{"formula": "SiSrY", "sg": "I4/mmm", "case": "in the unit cell of SrYGa", "xc": "DFT-LDA", "electronic DOS in a window of about ±0.2 eV centered on the Fermi energy [states/eV per atom]": 0.950}
{"formula": "PbSbTi₂Zr₂", "sg": "I4mm", "xc": "DFT-LDA", "electronic DOS in a window of about ±0.2 eV centered on the Fermi energy [states/eV per atom]": 0.832}
{"formula": "Al₂Pd", "sg": "Fm3̄m", "case": "(001) plane strained biaxially by +2.4%", "xc": "optPBE-vdW", "electronic DOS in a window of about ±0.2 eV centered on the Fermi energy [states/eV per atom]": 0.398, "Fermi-surface average of v_F [10⁵ m/s]": 10.27, "strain energy per atom [meV atom⁻¹]": 7.899, "mean in-plane stress (negative in compression) [GPa]": 2.914}
{"formula": "NbRu₂Ta₂W", "sg": "Cmmm", "case": "uniaxially strained by -1.5% along [001]", "xc": "GGA-PBEsol", "electronic DOS in a window of about ±0.2 eV centered on the Fermi energy [states/eV per atom]": 0.720, "strain energy per atom [meV atom⁻¹]": 2.669, "uniaxial tensile stress (negative in compression) [GPa]": -3.551}
{"formula": "NiAs-type IrSn", "sg": "P63/mmc", "case": "+1% biaxial strain in the (11-20) plane", "xc": "HSE", "electronic DOS in a window of about ±0.2 eV centered on the Fermi energy [states/eV per atom]": 0.287, "Fermi-surface average of v_F [10⁵ m/s]": 10.49, "strain energy per atom [meV atom⁻¹]": 2.589, "mean in-plane stress (negative in compression) [GPa]": 2.074}
{"formula": "CoMo₃Rh₂", "sg": "P6̄m2", "xc": "GGA-PBEsol", "electronic DOS in a window of about ±0.2 eV centered on the Fermi energy [states/eV per atom]": 0.953, "spin polarisation in the vicinity of the Fermi level [%]": -9.36, "maximum local spin moment [μB]": 0.444}
{"formula": "FeGa", "sg": "Pm-3m", "xc": "MS-PBEl", "electronic DOS in a window of about ±0.2 eV centered on the Fermi energy [states/eV per atom]": 1.065, "Fermi-surface average of v_F [10⁵ m/s]": 3.493, "spin polarisation in the vicinity of the Fermi level [%]": -66.86, "maximum local spin moment [μB]": 2.183}
{"formula": "SnTi₃", "sg": "Cmcm", "xc": "MS-B86bl", "electronic DOS in a window of about ±0.2 eV centered on the Fermi energy [states/eV per atom]": 0.965}
{"formula": "GaHS", "sg": "P6̄m2", "xc": "r²SCAN", "electronic DOS in a window of about ±0.2 eV centered on the Fermi energy [states/eV per atom]": 0.279, "Fermi-surface average of v_F [10⁵ m/s]": 7.028}
{"formula": "CrS", "sg": "P6₃/mmc", "case": "in the unit cell of CrSe", "xc": "BEEF-vdW", "electronic DOS in a window of about ±0.2 eV centered on the Fermi energy [states/eV per atom]": 0.466, "Fermi-surface average of v_F [10⁵ m/s]": 2.723, "spin polarisation in the vicinity of the Fermi level [%]": 99.99, "maximum local spin moment [μB]": 3.805, "experimental value": "unstrained CrS (C2/c): ordered moment 3.4 μB (for Cr, 77 K)"}
{"formula": "CaCo2GeP", "sg": "I4mm", "case": "on the lattice of SrCo2GeP", "xc": "r2SCAN+rVV10", "electronic DOS in a window of about ±0.2 eV centered on the Fermi energy [states/eV per atom]": 0.435}
{"formula": "GaInTe", "sg": "P3m1", "case": "uniaxially strained by -1% along [0001]", "xc": "r2SCAN+SOC", "electronic DOS in a window of about ±0.2 eV centered on the Fermi energy [states/eV per atom]": 0.303, "Fermi-surface average of v_F [10⁵ m/s]": 7.942, "strain energy per atom [meV atom⁻¹]": 0.274, "uniaxial tensile stress (negative in compression) [GPa]": -0.288}